DFT results

- gas-phase proton-transfer reaction RuF5 + HI → RuF4I + HF: ωB97X-D3(BJ) d(Ru–I) of the new bond in the first product 2.48 Å, Mayer bond order (MBO) of the newly formed Ru–I bond in the first product 1.30, Hirshfeld charge of Ru in the first product 0.82 e, length of the newly formed H–F bond in the second product 0.93 Å, Mayer bond order (MBO) of the newly formed H–F bond in the second product 0.97